{"compound": "amorphous InGaZnO4", "system": "O atom (bonded to 1 In, 1 Ga and 1 Zn; to 2 In, 1 Ga and 1 Zn without the defect; 2.54 Å from the defect) at an O vacancy holding two H (charge +2; as one H on metal and a hydroxyl; the missing O was bonded to 2 In and 1 Zn; nearest metals In at 2.0 Å, In at 2.3 Å, Zn at 2.7 Å, Ga at 3.4 Å and Ga at 3.6 Å)", "method": "r²SCAN", "remark": "not checked against measurements; a learned potential made the glass; the structure isn't a minimum in HSE06; without the cell's charged background, about 0.2 eV higher per unit of positive charge; with the core hole its sign may differ", "initial-state O 1s binding-energy shift (relative to its element's mean in the defect-free film) [eV]": 0.18, "initial-state O 1s binding-energy shift (relative to the same atom without the defect) [eV]": 0.01}
{"compound": "amorphous 2:2:1 indium-gallium-zinc oxide", "system": "O atom (bonded to 2 In and 1 Ga; 2.80 Å from the defect) at interstitial H (charge -1; as a hydroxyl; nearest metals Ga at 2.3 Å, In at 2.7 Å, Ga at 2.9 Å, In at 2.9 Å and Ga at 2.9 Å)", "method": "r²SCAN", "remark": "not checked against measurements; a learned potential made the glass; metals trap two of the electrons, and in HSE06 such forms are almost never as stable as charge +1; without the cell's charged background, about 0.2 eV higher per unit of positive charge; with the core hole its sign may differ", "initial-state O 1s binding-energy shift (relative to its element's mean in the defect-free film) [eV]": 0.19, "initial-state O 1s binding-energy shift (relative to the same atom without the defect) [eV]": 0.13}
{"compound": "amorphous 4:2:3 indium-gallium-zinc oxide", "system": "O atom (bonded to 3 In; 3.22 Å from the defect) at interstitial H (charge -1; as H on metal; nearest metals In at 1.9 Å, In at 1.9 Å, Zn at 3.5 Å, Zn at 3.5 Å and In at 3.6 Å)", "method": "r²SCAN", "remark": "not checked against measurements; a learned potential made the glass; usually not the lowest form at this charge; includes a lasting rearrangement of the glass; without the cell's charged background, about 0.2 eV higher per unit of positive charge; with the core hole its sign may differ", "initial-state O 1s binding-energy shift (relative to its element's mean in the defect-free film) [eV]": -0.70, "initial-state O 1s binding-energy shift (relative to the same atom without the defect) [eV]": 0.06}
{"compound": "amorphous 3:2:1 indium-gallium-zinc oxide", "system": "O atom (bonded to 4 In; 3.57 Å from the defect) at an O vacancy holding one H (charge +1; as H on metal; the missing O was bonded to 2 In and 2 Ga; nearest metals Ga at 2.1 Å, In at 2.2 Å, In at 2.2 Å, Ga at 2.4 Å and In at 3.5 Å)", "method": "r²SCAN", "remark": "not checked against measurements; a learned potential made the glass; without the cell's charged background, about 0.2 eV higher per unit of positive charge; with the core hole its sign may differ", "initial-state O 1s binding-energy shift (relative to its element's mean in the defect-free film) [eV]": -0.28, "initial-state O 1s binding-energy shift (relative to the same atom without the defect) [eV]": 0.04}
{"compound": "amorphous Ga2O3", "system": "O atom (bonded to 3 Ga; 3.52 Å from the defect) at interstitial H (charge -1; as H on metal; nearest metals Ga at 1.5 Å, Ga at 3.0 Å, Ga at 3.1 Å, Ga at 3.1 Å and Ga at 3.2 Å)", "method": "r²SCAN", "remark": "not checked against measurements; a learned potential made the glass; usually not the lowest form at this charge; without the cell's charged background, about 0.2 eV higher per unit of positive charge; with the core hole its sign may differ", "initial-state O 1s binding-energy shift (relative to its element's mean in the defect-free film) [eV]": -0.37, "initial-state O 1s binding-energy shift (relative to the same atom without the defect) [eV]": -0.56}
{"compound": "amorphous 2:1:3 indium-gallium-zinc oxide", "system": "O atom (bonded to 1 In, 1 Ga and 2 Zn; 3.80 Å from the defect) at interstitial H (charge -1; as a hydroxyl; nearest metals Zn at 2.4 Å, Zn at 2.5 Å, In at 2.6 Å, In at 2.6 Å and In at 2.7 Å)", "method": "r²SCAN", "remark": "not checked against measurements; a learned potential made the glass; metals trap two of the electrons, and in HSE06 such forms are almost never as stable as charge +1; includes a lasting rearrangement of the glass; without the cell's charged background, about 0.2 eV higher per unit of positive charge; with the core hole its sign may differ", "initial-state O 1s binding-energy shift (relative to its element's mean in the defect-free film) [eV]": -0.24, "initial-state O 1s binding-energy shift (relative to the same atom without the defect) [eV]": -0.21}
{"compound": "amorphous 1:2:1 indium-gallium-zinc oxide", "system": "O atom (bonded to 2 Ga and 1 Zn; 3.37 Å from the defect) at an O vacancy holding one H (charge +1; as H on metal; the missing O was bonded to 1 In and 2 Ga; nearest metals Ga at 1.9 Å, In at 2.0 Å, Ga at 2.9 Å, In at 3.1 Å and Zn at 3.3 Å)", "method": "r²SCAN", "remark": "not checked against measurements; a learned potential made the glass; includes a lasting rearrangement of the glass; without the cell's charged background, about 0.2 eV higher per unit of positive charge; with the core hole its sign may differ", "initial-state O 1s binding-energy shift (relative to its element's mean in the defect-free film) [eV]": 0.06, "initial-state O 1s binding-energy shift (relative to the same atom without the defect) [eV]": -0.06}
{"compound": "a-InZnO (In:Zn = 2:1)", "system": "O atom (bonded to 2 In and 1 Zn; 3.02 Å from the defect) at an O vacancy holding two H (charge 0; as two H on metals; the missing O was bonded to 4 In; nearest metals In at 2.1 Å, In at 2.2 Å, In at 2.7 Å, In at 3.0 Å and In at 3.5 Å)", "method": "r²SCAN", "remark": "not checked against measurements; a learned potential made the glass; the structure isn't a minimum in HSE06; with the core hole its sign may differ", "initial-state O 1s binding-energy shift (relative to its element's mean in the defect-free film) [eV]": -0.16, "initial-state O 1s binding-energy shift (relative to the same atom without the defect) [eV]": 0.31}
{"compound": "amorphous 2:1:1 indium-gallium-zinc oxide", "system": "O atom (bonded to 1 In, 2 Ga and 1 Zn; 2.40 Å from the defect) at an O vacancy (charge 0; the missing O was bonded to 2 Ga and 1 Zn; nearest metals Ga at 1.4 Å, Ga at 1.5 Å, Zn at 2.1 Å, Ga at 2.8 Å and Ga at 3.7 Å)", "method": "r²SCAN", "remark": "not checked against measurements; a learned potential made the glass; with the core hole its sign may differ", "initial-state O 1s binding-energy shift (relative to its element's mean in the defect-free film) [eV]": 0.41, "initial-state O 1s binding-energy shift (relative to the same atom without the defect) [eV]": 0.06}
{"compound": "a-InGaO (In:Ga = 3:1)", "system": "O atom (bonded to 3 In and 1 Ga; 3.33 Å from the defect) at an O vacancy (charge +2; the missing O was bonded to 3 In and 1 Ga; nearest metals Ga at 1.9 Å, In at 2.3 Å, In at 2.5 Å, In at 2.5 Å and In at 3.4 Å)", "method": "r²SCAN", "remark": "not checked against measurements; a learned potential made the glass; includes a lasting rearrangement of the glass; without the cell's charged background, about 0.2 eV higher per unit of positive charge; with the core hole its sign may differ", "initial-state O 1s binding-energy shift (relative to its element's mean in the defect-free film) [eV]": 0.06, "initial-state O 1s binding-energy shift (relative to the same atom without the defect) [eV]": 0.29}
{"compound": "a-InZnO (In:Zn = 1:3)", "system": "O atom (bonded to 2 In and 2 Zn; 2.96 Å from the defect) at interstitial H (charge -1; as H on metal; nearest metals Zn at 1.6 Å, Zn at 1.9 Å, In at 2.9 Å, Zn at 3.0 Å and Zn at 3.0 Å)", "method": "r²SCAN", "remark": "not checked against measurements; a learned potential made the glass; usually not the lowest form at this charge; without the cell's charged background, about 0.2 eV higher per unit of positive charge; with the core hole its sign may differ", "initial-state O 1s binding-energy shift (relative to its element's mean in the defect-free film) [eV]": 0.15, "initial-state O 1s binding-energy shift (relative to the same atom without the defect) [eV]": -0.02}
{"compound": "a-GaZnO (Ga:Zn = 1:2)", "system": "O atom (bonded to 1 Ga and 3 Zn; to 2 Ga and 1 Zn without the defect; 2.66 Å from the defect) at an O vacancy (charge +2; the missing O was bonded to 2 Ga and 2 Zn; nearest metals Zn at 1.6 Å, Zn at 2.1 Å, Ga at 2.4 Å, Ga at 2.9 Å and Zn at 3.1 Å)", "method": "r²SCAN", "remark": "not checked against measurements; a learned potential made the glass; includes a lasting rearrangement of the glass; without the cell's charged background, about 0.2 eV higher per unit of positive charge; with the core hole its sign may differ", "initial-state O 1s binding-energy shift (relative to its element's mean in the defect-free film) [eV]": 0.69, "initial-state O 1s binding-energy shift (relative to the same atom without the defect) [eV]": 0.39}
{"compound": "amorphous 4:1:1 indium-gallium-zinc oxide", "system": "O atom (bonded to 4 In; 3.01 Å from the defect) at an O vacancy (charge +2; the missing O was bonded to 3 In and 1 Zn; nearest metals In at 2.4 Å, In at 2.4 Å, In at 2.5 Å, Zn at 2.5 Å and Zn at 3.2 Å)", "method": "r²SCAN", "remark": "not checked against measurements; a learned potential made the glass; without the cell's charged background, about 0.2 eV higher per unit of positive charge; with the core hole its sign may differ", "initial-state O 1s binding-energy shift (relative to its element's mean in the defect-free film) [eV]": 0.65, "initial-state O 1s binding-energy shift (relative to the same atom without the defect) [eV]": 0.47}
{"compound": "amorphous 1:4:1 indium-gallium-zinc oxide", "system": "O atom (bonded to 2 In, 1 Ga and 1 Zn; 3.41 Å from the defect) at interstitial H (charge -1; as a hydroxyl; nearest metals Ga at 2.4 Å, Zn at 2.5 Å, Zn at 2.5 Å, Ga at 2.8 Å and In at 3.0 Å)", "method": "r²SCAN", "remark": "not checked against measurements; a learned potential made the glass; it may ionize in a larger cell; metals trap two of the electrons, and in HSE06 such forms are almost never as stable as charge +1; without the cell's charged background, about 0.2 eV higher per unit of positive charge; with the core hole its sign may differ", "initial-state O 1s binding-energy shift (relative to its element's mean in the defect-free film) [eV]": -0.31, "initial-state O 1s binding-energy shift (relative to the same atom without the defect) [eV]": -0.24}
{"compound": "amorphous 2:1:2 indium-gallium-zinc oxide", "system": "O atom (bonded to 2 Ga and 2 Zn; 3.29 Å from the defect) at interstitial H (charge -1; as a hydroxyl; nearest metals Zn at 2.5 Å, In at 2.6 Å, Ga at 2.6 Å, Zn at 2.6 Å and Zn at 2.7 Å)", "method": "r²SCAN", "remark": "not checked against measurements; a learned potential made the glass; it may ionize in a larger cell; metals trap two of the electrons, and in HSE06 such forms are almost never as stable as charge +1; without the cell's charged background, about 0.2 eV higher per unit of positive charge; with the core hole its sign may differ", "initial-state O 1s binding-energy shift (relative to its element's mean in the defect-free film) [eV]": 0.33, "initial-state O 1s binding-energy shift (relative to the same atom without the defect) [eV]": 0.53}
{"compound": "amorphous 3:1:2 indium-gallium-zinc oxide", "system": "O atom (bonded to 2 In, 1 Ga and 1 Zn; 2.34 Å from the defect) at an O vacancy holding one H (charge +1; as H on metal; the missing O was bonded to 2 In, 1 Ga and 1 Zn; nearest metals Zn at 2.0 Å, In at 2.1 Å, Ga at 2.3 Å, In at 2.5 Å and Zn at 3.2 Å)", "method": "r²SCAN", "remark": "not checked against measurements; a learned potential made the glass; without the cell's charged background, about 0.2 eV higher per unit of positive charge; with the core hole its sign may differ", "initial-state O 1s binding-energy shift (relative to its element's mean in the defect-free film) [eV]": 0.65, "initial-state O 1s binding-energy shift (relative to the same atom without the defect) [eV]": 0.52}
{"compound": "amorphous 5:1:3 indium-gallium-zinc oxide", "system": "O atom (bonded to 2 In and 1 Ga; 3.85 Å from the defect) at interstitial H (charge -1; as H on metal; nearest metals In at 1.8 Å, Ga at 2.0 Å, Ga at 2.6 Å, Zn at 2.8 Å and In at 3.4 Å)", "method": "r²SCAN", "remark": "not checked against measurements; a learned potential made the glass; usually not the lowest form at this charge; without the cell's charged background, about 0.2 eV higher per unit of positive charge; with the core hole its sign may differ", "initial-state O 1s binding-energy shift (relative to its element's mean in the defect-free film) [eV]": -0.72, "initial-state O 1s binding-energy shift (relative to the same atom without the defect) [eV]": -0.36}
{"compound": "amorphous In-Ga-Zn oxide (In:Ga:Zn = 5:1:6)", "system": "O atom (bonded to 3 In and 1 Zn; 3.14 Å from the defect) at an O vacancy (charge 0; the missing O was bonded to 2 In and 2 Zn; nearest metals Zn at 1.7 Å, In at 1.8 Å, In at 2.0 Å, Zn at 2.4 Å and Zn at 3.1 Å)", "method": "r²SCAN", "remark": "not checked against measurements; a learned potential made the glass; with the core hole its sign may differ", "initial-state O 1s binding-energy shift (relative to its element's mean in the defect-free film) [eV]": 0.10, "initial-state O 1s binding-energy shift (relative to the same atom without the defect) [eV]": -0.15}
{"compound": "amorphous Ga-Zn oxide (Ga:Zn = 5:1)", "system": "O atom (neighbours Ga at 1.88 Å (which has 4 O), Ga at 1.91 Å (6 O), Zn at 1.94 Å (4 O); 2.53 Å from the defect) at interstitial H (charge -1; as H on metal; nearest metals Ga at 1.5 Å, Ga at 2.0 Å, Ga at 3.2 Å, Zn at 3.3 Å and Ga at 3.6 Å)", "method": "r²SCAN", "remark": "not checked against measurements; a learned potential made the glass; usually not the lowest form at this charge; includes a lasting rearrangement of the glass; without the cell's charged background, about 0.2 eV higher per unit of positive charge; with the core hole its sign may differ", "initial-state O 1s binding-energy shift (relative to its element's mean in the defect-free film) [eV]": -0.75, "initial-state O 1s binding-energy shift (relative to the same atom without the defect) [eV]": -1.34}
{"compound": "a-InZnO (In:Zn = 1:1)", "system": "O atom (bonded to 2 In and 1 Zn; 2.89 Å from the defect) at an O vacancy holding one H (charge +1; as H on metal; the missing O was bonded to 2 In and 1 Zn; nearest metals In at 2.0 Å, Zn at 2.1 Å, In at 2.2 Å, In at 3.1 Å and Zn at 3.7 Å)", "method": "r²SCAN", "remark": "not checked against measurements; a learned potential made the glass; without the cell's charged background, about 0.2 eV higher per unit of positive charge; with the core hole its sign may differ", "initial-state O 1s binding-energy shift (relative to its element's mean in the defect-free film) [eV]": -0.07, "initial-state O 1s binding-energy shift (relative to the same atom without the defect) [eV]": 0.25}
{"compound": "amorphous Ga-Zn oxide (Ga:Zn = 2:1)", "system": "O atom (bonded to 2 Ga and 1 Zn; 3.92 Å from the defect) at interstitial H (charge +1; as a hydroxyl; nearest metals Ga at 2.4 Å, Zn at 2.5 Å, Ga at 2.7 Å, Ga at 2.8 Å and Zn at 2.8 Å)", "method": "r²SCAN", "remark": "not checked against measurements; a learned potential made the glass; without the cell's charged background, about 0.2 eV higher per unit of positive charge; with the core hole its sign may differ", "initial-state O 1s binding-energy shift (relative to its element's mean in the defect-free film) [eV]": -0.35, "initial-state O 1s binding-energy shift (relative to the same atom without the defect) [eV]": 0.14}
{"compound": "amorphous 1:3:2 indium-gallium-zinc oxide", "system": "O atom (bonded to 3 Ga; 3.29 Å from the defect) at an O vacancy holding two H (charge 0; as two H on metals; the missing O was bonded to 1 In, 1 Ga and 2 Zn; nearest metals Zn at 1.7 Å, Ga at 1.9 Å, Zn at 2.3 Å, In at 2.4 Å and Zn at 3.5 Å)", "method": "r²SCAN", "remark": "not checked against measurements; a learned potential made the glass; with the core hole its sign may differ", "initial-state O 1s binding-energy shift (relative to its element's mean in the defect-free film) [eV]": -0.32, "initial-state O 1s binding-energy shift (relative to the same atom without the defect) [eV]": 0.00}
{"compound": "amorphous In-Ga-Zn oxide (In:Ga:Zn = 1:3:6)", "system": "O atom (bonded to 1 Ga and 2 Zn; to 1 Ga and 3 Zn without the defect; 3.75 Å from the defect) at an O vacancy holding two H (charge 0; as two H on metals; the missing O was bonded to 1 Ga and 3 Zn; nearest metals Zn at 2.0 Å, Zn at 2.1 Å, Ga at 2.6 Å, Zn at 2.8 Å and Zn at 3.3 Å)", "method": "r²SCAN", "remark": "not checked against measurements; a learned potential made the glass; with the core hole its sign may differ", "initial-state O 1s binding-energy shift (relative to its element's mean in the defect-free film) [eV]": -0.33, "initial-state O 1s binding-energy shift (relative to the same atom without the defect) [eV]": -0.39}
{"compound": "amorphous 1:1:2 indium-gallium-zinc oxide", "system": "O atom (bonded to 2 In and 1 Zn; 3.47 Å from the defect) at interstitial H (charge -1; as H on metal; nearest metals Zn at 1.5 Å, In at 2.0 Å, In at 3.3 Å, Zn at 3.6 Å and In at 3.7 Å)", "method": "r²SCAN", "remark": "not checked against measurements; a learned potential made the glass; usually not the lowest form at this charge; includes a lasting rearrangement of the glass; without the cell's charged background, about 0.2 eV higher per unit of positive charge; with the core hole its sign may differ", "initial-state O 1s binding-energy shift (relative to its element's mean in the defect-free film) [eV]": -0.19, "initial-state O 1s binding-energy shift (relative to the same atom without the defect) [eV]": -0.18}